Mg2SnO2Se2 in Cm by SevenNet-l3i5 (machine-learned potential) => atomic volume 22.4 Å³/atom